Relaxed structures from a DFT study of these cases:
- a 2-atom Sn cluster on bare wurtzite ZnO(10-10)
- a single Sn adatom on bare wurtzite ZnO(10-10)
- a 3-atom Sn cluster on bare wurtzite ZnO(10-10)
- a 4-atom Sn cluster on bare wurtzite ZnO(10-10)

They can include metastable forms and reference structures, such as a clean host or a free molecule. Learned potentials proposed many of the starting structures, and made any amorphous part.

A slab (O64Sn2Zn64), relaxed in PBEsol with the first 64 atoms held:
130
Lattice="12.9027 0 0 0 10.3924 0 0 0 27.8" pbc="T T F"
O 1.607 1.972 2
O 4.833 1.972 2
O 8.059 1.972 2
O 11.284 1.972 2
O 1.607 7.168 2
O 4.833 7.168 2
O 8.059 7.168 2
O 11.284 7.168 2
Zn 1.607 0.163 2.344
Zn 4.833 0.163 2.344
Zn 8.059 0.163 2.344
Zn 11.284 0.163 2.344
Zn 1.607 5.359 2.344
Zn 4.833 5.359 2.344
Zn 8.059 5.359 2.344
Zn 11.284 5.359 2.344
Zn 3.22 2.578 2.815
Zn 6.446 2.578 2.815
Zn 9.671 2.578 2.815
Zn 12.897 2.578 2.815
Zn 3.22 7.774 2.815
Zn 6.446 7.774 2.815
Zn 9.671 7.774 2.815
Zn 12.897 7.774 2.815
O 3.22 4.541 2.964
O 6.446 4.541 2.964
O 9.671 4.541 2.964
O 12.897 4.541 2.964
O 3.22 9.737 2.964
O 6.446 9.737 2.964
O 9.671 9.737 2.964
O 12.897 9.737 2.964
O 3.22 1.941 4.765
O 6.446 1.941 4.765
O 9.671 1.941 4.765
O 12.897 1.941 4.765
O 3.22 7.137 4.765
O 6.446 7.137 4.765
O 9.671 7.137 4.765
O 12.897 7.137 4.765
Zn 3.22 5.179 4.878
Zn 6.446 5.179 4.878
Zn 9.671 5.179 4.878
Zn 12.897 5.179 4.878
Zn 3.22 10.376 4.878
Zn 6.446 10.376 4.878
Zn 9.671 10.376 4.878
Zn 12.897 10.376 4.878
Zn 1.607 2.556 5.675
Zn 4.833 2.556 5.675
Zn 8.059 2.556 5.675
Zn 11.284 2.556 5.675
Zn 1.607 7.752 5.675
Zn 4.833 7.752 5.675
Zn 8.059 7.752 5.675
Zn 11.284 7.752 5.675
O 1.607 4.53 5.758
O 4.833 4.53 5.758
O 8.059 4.53 5.758
O 11.284 4.53 5.758
O 1.607 9.726 5.758
O 4.833 9.726 5.758
O 8.059 9.726 5.758
O 11.284 9.726 5.758
O 1.619 1.927 7.562
O 4.851 1.924 7.561
O 8.069 1.947 7.572
O 11.271 1.941 7.561
Zn 1.624 5.174 7.614
Zn 4.85 5.168 7.641
Zn 11.285 5.186 7.623
O 1.58 7.132 7.563
O 4.791 7.136 7.585
O 8.06 7.137 7.573
O 11.284 7.145 7.557
Zn 1.617 10.336 7.64
Zn 8.043 10.354 7.643
Zn 11.268 10.351 7.638
Zn 8.079 5.167 7.655
Zn 4.829 10.33 7.65
Zn 3.238 2.538 8.447
Zn 12.897 2.513 8.445
Zn 6.452 2.591 8.45
Zn 9.676 2.593 8.463
O 0.004 4.488 8.512
O 3.219 4.508 8.547
Zn 3.156 7.772 8.529
Zn 6.428 7.762 8.46
Zn 9.69 7.801 8.477
Zn 12.886 7.824 8.502
O 12.891 9.783 8.541
O 6.459 4.552 8.579
O 9.707 4.559 8.607
O 3.218 9.733 8.563
O 6.442 9.726 8.561
O 9.657 9.766 8.556
Zn 0.08 5.249 10.294
O 12.815 7.165 10.334
O 3.246 1.863 10.37
O 6.464 1.935 10.366
O 12.889 1.918 10.391
O 9.714 2.001 10.402
Zn 3.31 5.199 10.41
O 3.124 7.127 10.421
O 6.415 7.137 10.393
O 9.652 7.183 10.367
Zn 6.478 5.178 10.547
Zn 9.688 5.248 10.516
Zn 3.158 10.242 10.544
Zn 0.003 10.259 10.518
Zn 6.416 10.353 10.512
Zn 9.668 10.389 10.5
Zn 1.636 2.638 10.944
Zn 4.838 2.728 10.973
Zn 8.058 2.775 10.976
Zn 11.321 2.797 11.01
Zn 4.76 7.93 10.992
Zn 8.033 8.001 10.965
O 1.633 4.492 11.303
O 4.84 4.538 11.337
O 1.574 9.613 11.343
O 4.821 9.744 11.344
O 8.05 9.81 11.33
O 11.258 9.802 11.322
O 8.113 4.58 11.364
O 11.409 4.655 11.42
Zn 11.211 7.939 11.354
Zn 1.462 7.72 11.569
Sn 12.024 6.105 13.027
Sn 1.891 5.47 13.271

A slab (O64Sn2Zn64), relaxed in rev-vdW-DF2 with the first 64 atoms held:
130
Lattice="12.9027 0 0 0 10.3924 0 0 0 27.8" pbc="T T F"
O 1.607 1.972 2
O 4.833 1.972 2
O 8.059 1.972 2
O 11.284 1.972 2
O 1.607 7.168 2
O 4.833 7.168 2
O 8.059 7.168 2
O 11.284 7.168 2
Zn 1.607 0.163 2.344
Zn 4.833 0.163 2.344
Zn 8.059 0.163 2.344
Zn 11.284 0.163 2.344
Zn 1.607 5.359 2.344
Zn 4.833 5.359 2.344
Zn 8.059 5.359 2.344
Zn 11.284 5.359 2.344
Zn 3.22 2.578 2.815
Zn 6.446 2.578 2.815
Zn 9.671 2.578 2.815
Zn 12.897 2.578 2.815
Zn 3.22 7.774 2.815
Zn 6.446 7.774 2.815
Zn 9.671 7.774 2.815
Zn 12.897 7.774 2.815
O 3.22 4.541 2.964
O 6.446 4.541 2.964
O 9.671 4.541 2.964
O 12.897 4.541 2.964
O 3.22 9.737 2.964
O 6.446 9.737 2.964
O 9.671 9.737 2.964
O 12.897 9.737 2.964
O 3.22 1.941 4.765
O 6.446 1.941 4.765
O 9.671 1.941 4.765
O 12.897 1.941 4.765
O 3.22 7.137 4.765
O 6.446 7.137 4.765
O 9.671 7.137 4.765
O 12.897 7.137 4.765
Zn 3.22 5.179 4.878
Zn 6.446 5.179 4.878
Zn 9.671 5.179 4.878
Zn 12.897 5.179 4.878
Zn 3.22 10.376 4.878
Zn 6.446 10.376 4.878
Zn 9.671 10.376 4.878
Zn 12.897 10.376 4.878
Zn 1.607 2.556 5.675
Zn 4.833 2.556 5.675
Zn 8.059 2.556 5.675
Zn 11.284 2.556 5.675
Zn 1.607 7.752 5.675
Zn 4.833 7.752 5.675
Zn 8.059 7.752 5.675
Zn 11.284 7.752 5.675
O 1.607 4.53 5.758
O 4.833 4.53 5.758
O 8.059 4.53 5.758
O 11.284 4.53 5.758
O 1.607 9.726 5.758
O 4.833 9.726 5.758
O 8.059 9.726 5.758
O 11.284 9.726 5.758
O 1.62 1.928 7.582
O 4.851 1.925 7.583
O 8.067 1.948 7.593
O 11.271 1.942 7.582
Zn 1.622 5.164 7.638
Zn 11.286 5.176 7.648
O 1.581 7.134 7.587
O 4.791 7.138 7.609
O 8.061 7.139 7.596
O 11.286 7.146 7.58
Zn 4.85 5.159 7.665
Zn 8.078 5.159 7.68
Zn 1.617 10.325 7.663
Zn 4.829 10.32 7.674
Zn 8.043 10.344 7.667
Zn 11.267 10.341 7.661
Zn 3.237 2.526 8.502
Zn 12.897 2.501 8.499
Zn 6.452 2.579 8.508
Zn 9.675 2.579 8.519
Zn 6.429 7.748 8.52
Zn 9.691 7.786 8.539
O 0.005 4.488 8.573
O 3.218 4.508 8.604
O 6.458 4.553 8.64
Zn 3.156 7.758 8.59
Zn 12.887 7.809 8.566
O 3.218 9.732 8.623
O 6.442 9.726 8.621
O 9.657 9.765 8.614
O 12.891 9.783 8.599
O 9.706 4.557 8.662
O 3.246 1.865 10.44
O 6.464 1.933 10.441
Zn 0.075 5.241 10.371
O 9.659 7.177 10.444
O 12.823 7.167 10.418
O 12.889 1.915 10.459
O 9.71 1.994 10.473
Zn 3.306 5.185 10.483
O 3.117 7.124 10.505
O 6.415 7.134 10.47
Zn 6.478 5.165 10.628
Zn 9.687 5.231 10.587
Zn 0 10.246 10.592
Zn 3.16 10.234 10.619
Zn 6.417 10.338 10.588
Zn 9.67 10.37 10.576
Zn 1.634 2.613 11.082
Zn 4.839 2.703 11.119
Zn 8.058 2.745 11.126
Zn 4.758 7.907 11.138
Zn 8.039 7.973 11.113
Zn 11.319 2.759 11.151
O 1.629 4.486 11.42
O 8.05 9.802 11.447
O 11.259 9.795 11.44
O 4.834 4.534 11.452
O 8.116 4.571 11.482
O 11.412 4.638 11.533
Zn 11.215 7.916 11.495
O 1.574 9.626 11.463
O 4.821 9.74 11.461
Zn 1.455 7.719 11.692
Sn 11.977 6.047 13.2
Sn 1.884 5.424 13.415

A slab (O64Sn3Zn64), relaxed in r2SCAN+rVV10 with the first 64 atoms held:
131
Lattice="12.9027 0 0 0 10.3924 0 0 0 27.8" pbc="T T F"
O 1.607 1.972 2
O 4.833 1.972 2
O 8.059 1.972 2
O 11.284 1.972 2
O 1.607 7.168 2
O 4.833 7.168 2
O 8.059 7.168 2
O 11.284 7.168 2
Zn 1.607 0.163 2.344
Zn 4.833 0.163 2.344
Zn 8.059 0.163 2.344
Zn 11.284 0.163 2.344
Zn 1.607 5.359 2.344
Zn 4.833 5.359 2.344
Zn 8.059 5.359 2.344
Zn 11.284 5.359 2.344
Zn 3.22 2.578 2.815
Zn 6.446 2.578 2.815
Zn 9.671 2.578 2.815
Zn 12.897 2.578 2.815
Zn 3.22 7.774 2.815
Zn 6.446 7.774 2.815
Zn 9.671 7.774 2.815
Zn 12.897 7.774 2.815
O 3.22 4.541 2.964
O 6.446 4.541 2.964
O 9.671 4.541 2.964
O 12.897 4.541 2.964
O 3.22 9.737 2.964
O 6.446 9.737 2.964
O 9.671 9.737 2.964
O 12.897 9.737 2.964
O 3.22 1.941 4.765
O 6.446 1.941 4.765
O 9.671 1.941 4.765
O 12.897 1.941 4.765
O 3.22 7.137 4.765
O 6.446 7.137 4.765
O 9.671 7.137 4.765
O 12.897 7.137 4.765
Zn 3.22 5.179 4.878
Zn 6.446 5.179 4.878
Zn 9.671 5.179 4.878
Zn 12.897 5.179 4.878
Zn 3.22 10.376 4.878
Zn 6.446 10.376 4.878
Zn 9.671 10.376 4.878
Zn 12.897 10.376 4.878
Zn 1.607 2.556 5.675
Zn 4.833 2.556 5.675
Zn 8.059 2.556 5.675
Zn 11.284 2.556 5.675
Zn 1.607 7.752 5.675
Zn 4.833 7.752 5.675
Zn 8.059 7.752 5.675
Zn 11.284 7.752 5.675
O 1.607 4.53 5.758
O 4.833 4.53 5.758
O 8.059 4.53 5.758
O 11.284 4.53 5.758
O 1.607 9.726 5.758
O 4.833 9.726 5.758
O 8.059 9.726 5.758
O 11.284 9.726 5.758
O 1.582 7.128 7.533
O 4.846 7.115 7.536
O 1.595 1.948 7.557
O 4.846 1.946 7.56
O 8.055 1.919 7.567
O 11.291 1.926 7.572
Zn 1.606 5.171 7.623
Zn 4.843 5.152 7.643
Zn 8.051 5.165 7.649
Zn 11.289 5.17 7.638
O 8.039 7.144 7.584
O 11.308 7.147 7.586
Zn 1.559 10.374 7.595
Zn 4.89 10.37 7.599
Zn 8.046 10.328 7.665
Zn 11.285 10.335 7.659
Zn 3.221 2.607 8.401
Zn 9.668 2.574 8.446
Zn 3.218 7.737 8.425
O 3.22 9.711 8.364
Zn 6.453 2.578 8.471
Zn 12.895 2.56 8.473
Zn 0.036 7.792 8.501
Zn 6.401 7.759 8.513
Zn 9.67 7.764 8.459
O 0.009 4.527 8.563
O 6.446 4.536 8.575
O 9.679 4.538 8.551
O 3.205 4.55 8.556
O 6.424 9.733 8.609
O 9.671 9.729 8.573
O 0.014 9.762 8.608
Zn 3.222 10.31 10.156
O 3.198 1.897 10.282
O 3.191 7.195 10.267
O 0.039 1.926 10.41
O 6.428 1.884 10.381
O 9.675 1.926 10.37
Zn 12.888 5.217 10.425
Zn 3.268 5.266 10.448
O 9.677 7.137 10.39
O 0.059 7.18 10.4
O 6.373 7.168 10.42
Zn 6.416 5.19 10.535
Zn 9.675 5.164 10.504
Zn 9.667 10.344 10.528
Zn 0.062 10.33 10.555
Zn 6.379 10.305 10.563
Zn 1.658 2.716 11.041
Zn 4.804 2.691 10.994
Zn 8.038 2.735 10.967
Zn 11.293 2.735 10.977
Zn 8.031 7.916 10.999
Zn 11.308 7.937 10.999
O 4.794 4.504 11.297
O 8.052 4.551 11.294
O 11.322 4.557 11.29
O 8.032 9.741 11.329
O 11.318 9.761 11.327
O 1.632 4.572 11.412
Zn 4.765 7.72 11.432
O 1.766 9.741 11.374
O 4.659 9.782 11.395
Zn 1.663 7.723 11.467
Sn 3.189 10.164 13.014
Sn 1.227 5.521 13.381
Sn 3.379 7.289 13.638

A slab (O64Sn3Zn64), relaxed in r2SCAN+rVV10 with the first 64 atoms held:
131
Lattice="12.9027 0 0 0 10.3924 0 0 0 27.8" pbc="T T F"
O 1.607 1.972 2
O 4.833 1.972 2
O 8.059 1.972 2
O 11.284 1.972 2
O 1.607 7.168 2
O 4.833 7.168 2
O 8.059 7.168 2
O 11.284 7.168 2
Zn 1.607 0.163 2.344
Zn 4.833 0.163 2.344
Zn 8.059 0.163 2.344
Zn 11.284 0.163 2.344
Zn 1.607 5.359 2.344
Zn 4.833 5.359 2.344
Zn 8.059 5.359 2.344
Zn 11.284 5.359 2.344
Zn 3.22 2.578 2.815
Zn 6.446 2.578 2.815
Zn 9.671 2.578 2.815
Zn 12.897 2.578 2.815
Zn 3.22 7.774 2.815
Zn 6.446 7.774 2.815
Zn 9.671 7.774 2.815
Zn 12.897 7.774 2.815
O 3.22 4.541 2.964
O 6.446 4.541 2.964
O 9.671 4.541 2.964
O 12.897 4.541 2.964
O 3.22 9.737 2.964
O 6.446 9.737 2.964
O 9.671 9.737 2.964
O 12.897 9.737 2.964
O 3.22 1.941 4.765
O 6.446 1.941 4.765
O 9.671 1.941 4.765
O 12.897 1.941 4.765
O 3.22 7.137 4.765
O 6.446 7.137 4.765
O 9.671 7.137 4.765
O 12.897 7.137 4.765
Zn 3.22 5.179 4.878
Zn 6.446 5.179 4.878
Zn 9.671 5.179 4.878
Zn 12.897 5.179 4.878
Zn 3.22 10.376 4.878
Zn 6.446 10.376 4.878
Zn 9.671 10.376 4.878
Zn 12.897 10.376 4.878
Zn 1.607 2.556 5.675
Zn 4.833 2.556 5.675
Zn 8.059 2.556 5.675
Zn 11.284 2.556 5.675
Zn 1.607 7.752 5.675
Zn 4.833 7.752 5.675
Zn 8.059 7.752 5.675
Zn 11.284 7.752 5.675
O 1.607 4.53 5.758
O 4.833 4.53 5.758
O 8.059 4.53 5.758
O 11.284 4.53 5.758
O 1.607 9.726 5.758
O 4.833 9.726 5.758
O 8.059 9.726 5.758
O 11.284 9.726 5.758
O 1.624 1.948 7.573
O 4.849 1.947 7.57
O 8.042 1.947 7.57
O 11.267 1.948 7.573
Zn 1.605 5.167 7.642
Zn 4.834 5.156 7.637
Zn 8.058 5.156 7.637
Zn 11.287 5.167 7.642
O 1.617 7.148 7.583
O 4.829 7.128 7.551
O 8.063 7.128 7.551
O 11.274 7.148 7.583
Zn 1.587 10.367 7.625
Zn 4.819 10.375 7.603
Zn 8.072 10.375 7.604
Zn 11.303 10.367 7.625
Zn 12.897 7.797 8.45
Zn 3.252 2.618 8.47
Zn 6.446 2.615 8.518
Zn 9.639 2.618 8.47
Zn 12.897 2.578 8.45
O 12.897 4.54 8.55
O 6.446 4.563 8.547
Zn 3.252 7.74 8.5
Zn 6.446 7.714 8.469
Zn 9.64 7.741 8.501
O 3.215 9.713 8.498
O 6.446 9.692 8.458
O 9.676 9.713 8.499
O 3.218 4.574 8.559
O 9.673 4.574 8.559
O 12.897 9.76 8.582
Zn 6.446 0.011 10.242
Zn 3.109 0.008 10.333
Zn 9.782 0.008 10.335
O 6.446 7.104 10.342
O 6.446 1.944 10.384
O 12.896 1.947 10.38
O 3.224 1.954 10.353
O 9.667 1.955 10.352
O 3.303 7.164 10.44
O 9.589 7.165 10.441
O 12.898 7.166 10.372
Zn 6.446 5.098 10.515
Zn 3.271 5.163 10.52
Zn 9.621 5.163 10.52
Zn 12.898 5.192 10.489
Zn 12.896 10.371 10.553
Zn 1.619 2.791 10.966
Zn 11.271 2.792 10.965
Zn 1.64 7.918 10.996
Zn 11.253 7.917 10.996
O 4.809 9.791 11.168
O 8.081 9.791 11.169
Zn 4.829 2.611 11.341
Zn 8.062 2.611 11.343
O 4.841 4.479 11.329
O 8.051 4.479 11.328
O 1.615 4.604 11.302
O 11.277 4.605 11.302
Zn 4.92 7.827 11.292
Zn 7.971 7.827 11.293
O 1.63 9.745 11.337
O 11.261 9.744 11.337
Sn 4.864 0.357 13.076
Sn 8.024 0.36 13.076
Sn 6.447 8.411 13.746

A slab (O64Sn3Zn64), relaxed in r2SCAN+rVV10 with the first 64 atoms held:
131
Lattice="12.9027 0 0 0 10.3924 0 0 0 27.8" pbc="T T F"
O 1.607 1.972 2
O 4.833 1.972 2
O 8.059 1.972 2
O 11.284 1.972 2
O 1.607 7.168 2
O 4.833 7.168 2
O 8.059 7.168 2
O 11.284 7.168 2
Zn 1.607 0.163 2.344
Zn 4.833 0.163 2.344
Zn 8.059 0.163 2.344
Zn 11.284 0.163 2.344
Zn 1.607 5.359 2.344
Zn 4.833 5.359 2.344
Zn 8.059 5.359 2.344
Zn 11.284 5.359 2.344
Zn 3.22 2.578 2.815
Zn 6.446 2.578 2.815
Zn 9.671 2.578 2.815
Zn 12.897 2.578 2.815
Zn 3.22 7.774 2.815
Zn 6.446 7.774 2.815
Zn 9.671 7.774 2.815
Zn 12.897 7.774 2.815
O 3.22 4.541 2.964
O 6.446 4.541 2.964
O 9.671 4.541 2.964
O 12.897 4.541 2.964
O 3.22 9.737 2.964
O 6.446 9.737 2.964
O 9.671 9.737 2.964
O 12.897 9.737 2.964
O 3.22 1.941 4.765
O 6.446 1.941 4.765
O 9.671 1.941 4.765
O 12.897 1.941 4.765
O 3.22 7.137 4.765
O 6.446 7.137 4.765
O 9.671 7.137 4.765
O 12.897 7.137 4.765
Zn 3.22 5.179 4.878
Zn 6.446 5.179 4.878
Zn 9.671 5.179 4.878
Zn 12.897 5.179 4.878
Zn 3.22 10.376 4.878
Zn 6.446 10.376 4.878
Zn 9.671 10.376 4.878
Zn 12.897 10.376 4.878
Zn 1.607 2.556 5.675
Zn 4.833 2.556 5.675
Zn 8.059 2.556 5.675
Zn 11.284 2.556 5.675
Zn 1.607 7.752 5.675
Zn 4.833 7.752 5.675
Zn 8.059 7.752 5.675
Zn 11.284 7.752 5.675
O 1.607 4.53 5.758
O 4.833 4.53 5.758
O 8.059 4.53 5.758
O 11.284 4.53 5.758
O 1.607 9.726 5.758
O 4.833 9.726 5.758
O 8.059 9.726 5.758
O 11.284 9.726 5.758
O 1.574 1.923 7.533
O 4.867 1.924 7.533
O 8.036 1.955 7.59
O 11.306 1.954 7.59
Zn 1.547 5.177 7.595
Zn 4.892 5.177 7.595
O 1.588 7.14 7.556
O 4.852 7.14 7.556
O 8.05 7.118 7.57
O 11.293 7.117 7.57
Zn 1.588 10.352 7.638
Zn 4.852 10.352 7.638
Zn 8.053 10.366 7.645
Zn 11.289 10.365 7.644
Zn 8.049 5.137 7.664
Zn 11.293 5.137 7.664
O 3.22 4.499 8.339
Zn 3.22 2.525 8.388
Zn 3.22 7.816 8.384
Zn 9.671 7.77 8.444
Zn 0.033 2.569 8.523
Zn 6.407 2.57 8.525
Zn 9.671 2.575 8.458
Zn 6.449 7.78 8.477
Zn 12.894 7.779 8.478
O 9.671 9.734 8.543
O 3.22 9.752 8.52
O 0.016 4.543 8.613
O 6.424 4.543 8.613
O 9.671 4.538 8.576
O 6.452 9.739 8.573
O 12.891 9.738 8.572
Zn 3.22 5.124 10.114
O 3.223 1.985 10.229
O 3.22 7.083 10.244
O 9.67 1.946 10.388
O 0.075 1.987 10.446
O 0.031 7.1 10.394
O 6.408 7.103 10.394
O 9.671 7.128 10.369
Zn 0.021 0 10.523
Zn 3.22 0.035 10.454
Zn 6.418 0.003 10.524
O 6.363 1.99 10.451
Zn 9.671 5.157 10.532
Zn 9.671 10.361 10.493
Zn 0.053 5.134 10.556
Zn 6.386 5.136 10.556
Zn 8.036 2.733 11.005
Zn 11.307 2.732 11.003
Zn 1.662 7.922 11.009
Zn 4.777 7.926 11.006
Zn 8.037 7.942 10.962
Zn 11.306 7.94 10.962
O 8.028 4.558 11.33
O 11.313 4.556 11.33
O 1.639 9.738 11.292
O 4.801 9.741 11.295
O 8.046 9.757 11.288
O 11.295 9.755 11.288
Zn 1.709 2.558 11.378
Zn 4.729 2.568 11.38
O 1.783 4.571 11.369
O 4.656 4.577 11.373
Sn 3.216 5.197 12.942
Sn 3.196 2.118 13.602
Sn 3.45 3.585 15.765

A slab (O64Sn3Zn64), relaxed in r2SCAN+rVV10 with the first 64 atoms held:
131
Lattice="12.9027 0 0 0 10.3924 0 0 0 27.8" pbc="T T F"
O 1.607 1.972 2
O 4.833 1.972 2
O 8.059 1.972 2
O 11.284 1.972 2
O 1.607 7.168 2
O 4.833 7.168 2
O 8.059 7.168 2
O 11.284 7.168 2
Zn 1.607 0.163 2.344
Zn 4.833 0.163 2.344
Zn 8.059 0.163 2.344
Zn 11.284 0.163 2.344
Zn 1.607 5.359 2.344
Zn 4.833 5.359 2.344
Zn 8.059 5.359 2.344
Zn 11.284 5.359 2.344
Zn 3.22 2.578 2.815
Zn 6.446 2.578 2.815
Zn 9.671 2.578 2.815
Zn 12.897 2.578 2.815
Zn 3.22 7.774 2.815
Zn 6.446 7.774 2.815
Zn 9.671 7.774 2.815
Zn 12.897 7.774 2.815
O 3.22 4.541 2.964
O 6.446 4.541 2.964
O 9.671 4.541 2.964
O 12.897 4.541 2.964
O 3.22 9.737 2.964
O 6.446 9.737 2.964
O 9.671 9.737 2.964
O 12.897 9.737 2.964
O 3.22 1.941 4.765
O 6.446 1.941 4.765
O 9.671 1.941 4.765
O 12.897 1.941 4.765
O 3.22 7.137 4.765
O 6.446 7.137 4.765
O 9.671 7.137 4.765
O 12.897 7.137 4.765
Zn 3.22 5.179 4.878
Zn 6.446 5.179 4.878
Zn 9.671 5.179 4.878
Zn 12.897 5.179 4.878
Zn 3.22 10.376 4.878
Zn 6.446 10.376 4.878
Zn 9.671 10.376 4.878
Zn 12.897 10.376 4.878
Zn 1.607 2.556 5.675
Zn 4.833 2.556 5.675
Zn 8.059 2.556 5.675
Zn 11.284 2.556 5.675
Zn 1.607 7.752 5.675
Zn 4.833 7.752 5.675
Zn 8.059 7.752 5.675
Zn 11.284 7.752 5.675
O 1.607 4.53 5.758
O 4.833 4.53 5.758
O 8.059 4.53 5.758
O 11.284 4.53 5.758
O 1.607 9.726 5.758
O 4.833 9.726 5.758
O 8.059 9.726 5.758
O 11.284 9.726 5.758
O 1.577 1.93 7.535
O 4.863 1.93 7.535
O 8.03 1.947 7.595
O 11.312 1.947 7.595
Zn 1.53 5.178 7.595
Zn 4.91 5.178 7.595
O 1.569 7.145 7.553
O 4.872 7.145 7.553
O 8.053 7.122 7.573
O 11.29 7.123 7.573
Zn 1.563 10.368 7.612
Zn 4.878 10.368 7.612
Zn 8.052 5.134 7.664
Zn 11.291 5.134 7.664
Zn 8.045 10.361 7.662
Zn 11.298 10.361 7.662
O 3.22 4.543 8.323
Zn 3.22 2.581 8.383
Zn 3.22 7.772 8.354
Zn 9.671 7.771 8.448
O 3.22 9.721 8.448
Zn 0.04 2.569 8.547
Zn 6.4 2.569 8.547
Zn 9.671 2.565 8.466
Zn 6.46 7.783 8.483
Zn 12.883 7.783 8.483
O 0.007 4.544 8.616
O 6.433 4.544 8.616
O 9.671 4.532 8.572
O 0.012 9.745 8.631
O 6.428 9.746 8.631
O 9.671 9.736 8.568
Zn 3.221 5.084 10.132
Zn 3.22 0.141 10.205
O 3.22 2.045 10.226
O 3.22 7.074 10.221
O 9.671 1.945 10.403
O 0.017 7.114 10.404
O 6.423 7.113 10.403
O 9.671 7.131 10.375
O 0.094 1.981 10.463
O 6.346 1.981 10.463
Zn 9.671 5.149 10.528
Zn 9.671 10.366 10.527
Zn 0.055 0.021 10.574
Zn 6.385 0.021 10.575
Zn 0.058 5.12 10.567
Zn 6.382 5.12 10.568
Zn 8.023 2.727 11.014
Zn 11.32 2.727 11.014
Zn 1.661 7.838 11.007
Zn 4.78 7.839 11.006
Zn 8.052 7.944 10.981
Zn 11.291 7.944 10.981
O 8.033 4.557 11.327
O 11.31 4.557 11.327
O 8.02 9.761 11.316
O 11.323 9.761 11.316
O 1.773 4.606 11.37
O 4.667 4.606 11.37
O 1.774 9.708 11.35
O 4.665 9.708 11.351
Zn 1.71 2.538 11.52
Zn 4.731 2.537 11.52
Sn 3.22 4.933 13.014
Sn 3.22 9.721 13.066
Sn 3.22 2.109 13.707

A slab (O64Sn3Zn64), relaxed in r2SCAN+rVV10 with the first 64 atoms held:
131
Lattice="12.9027 0 0 0 10.3924 0 0 0 27.8" pbc="T T F"
O 1.607 1.972 2
O 4.833 1.972 2
O 8.059 1.972 2
O 11.284 1.972 2
O 1.607 7.168 2
O 4.833 7.168 2
O 8.059 7.168 2
O 11.284 7.168 2
Zn 1.607 0.163 2.344
Zn 4.833 0.163 2.344
Zn 8.059 0.163 2.344
Zn 11.284 0.163 2.344
Zn 1.607 5.359 2.344
Zn 4.833 5.359 2.344
Zn 8.059 5.359 2.344
Zn 11.284 5.359 2.344
Zn 3.22 2.578 2.815
Zn 6.446 2.578 2.815
Zn 9.671 2.578 2.815
Zn 12.897 2.578 2.815
Zn 3.22 7.774 2.815
Zn 6.446 7.774 2.815
Zn 9.671 7.774 2.815
Zn 12.897 7.774 2.815
O 3.22 4.541 2.964
O 6.446 4.541 2.964
O 9.671 4.541 2.964
O 12.897 4.541 2.964
O 3.22 9.737 2.964
O 6.446 9.737 2.964
O 9.671 9.737 2.964
O 12.897 9.737 2.964
O 3.22 1.941 4.765
O 6.446 1.941 4.765
O 9.671 1.941 4.765
O 12.897 1.941 4.765
O 3.22 7.137 4.765
O 6.446 7.137 4.765
O 9.671 7.137 4.765
O 12.897 7.137 4.765
Zn 3.22 5.179 4.878
Zn 6.446 5.179 4.878
Zn 9.671 5.179 4.878
Zn 12.897 5.179 4.878
Zn 3.22 10.376 4.878
Zn 6.446 10.376 4.878
Zn 9.671 10.376 4.878
Zn 12.897 10.376 4.878
Zn 1.607 2.556 5.675
Zn 4.833 2.556 5.675
Zn 8.059 2.556 5.675
Zn 11.284 2.556 5.675
Zn 1.607 7.752 5.675
Zn 4.833 7.752 5.675
Zn 8.059 7.752 5.675
Zn 11.284 7.752 5.675
O 1.607 4.53 5.758
O 4.833 4.53 5.758
O 8.059 4.53 5.758
O 11.284 4.53 5.758
O 1.607 9.726 5.758
O 4.833 9.726 5.758
O 8.059 9.726 5.758
O 11.284 9.726 5.758
O 1.587 1.931 7.546
O 4.851 1.926 7.537
O 8.039 1.952 7.58
O 11.299 1.956 7.589
Zn 1.549 5.177 7.595
Zn 4.889 5.177 7.596
O 1.591 7.143 7.56
O 4.845 7.142 7.561
O 8.057 7.118 7.566
O 11.291 7.118 7.568
Zn 1.587 10.358 7.636
Zn 4.852 10.355 7.637
Zn 8.055 10.366 7.644
Zn 11.286 10.368 7.645
Zn 8.059 5.138 7.66
Zn 11.293 5.137 7.664
O 3.218 4.502 8.349
Zn 3.226 2.53 8.431
Zn 3.218 7.818 8.393
Zn 9.672 7.774 8.445
Zn 0.027 2.577 8.51
Zn 6.409 2.577 8.505
Zn 9.662 2.573 8.467
Zn 6.456 7.776 8.466
Zn 12.889 7.781 8.471
O 9.67 9.736 8.548
O 3.218 9.758 8.528
O 0.017 4.549 8.616
O 6.431 4.549 8.598
O 9.675 4.536 8.579
O 6.452 9.733 8.566
O 12.891 9.74 8.572
Zn 3.217 5.137 10.122
O 3.229 2.005 10.295
O 3.213 7.095 10.276
O 0.045 1.995 10.427
O 6.373 1.986 10.399
O 9.651 1.953 10.396
O 0.026 7.106 10.388
O 6.422 7.099 10.379
O 9.671 7.129 10.366
Zn 0.007 0.012 10.521
Zn 3.223 0.044 10.455
Zn 6.426 0.01 10.511
Zn 6.395 5.129 10.54
Zn 9.67 5.157 10.537
Zn 9.665 10.368 10.502
Zn 0.06 5.139 10.562
Zn 8.01 2.727 11.049
Zn 11.282 2.746 10.998
Zn 4.799 7.936 10.966
Zn 8.041 7.943 10.967
Zn 11.301 7.941 10.965
Zn 1.644 7.955 10.976
O 4.672 4.585 11.341
O 8.031 4.562 11.34
O 11.318 4.568 11.337
O 4.806 9.743 11.285
O 1.633 9.764 11.295
O 8.042 9.757 11.303
O 11.29 9.757 11.295
Zn 4.765 2.507 11.442
Zn 1.655 2.566 11.378
O 1.787 4.567 11.378
Sn 3.29 4.981 12.965
Sn 2.998 1.917 13.596
Sn 5.551 2.479 14.118
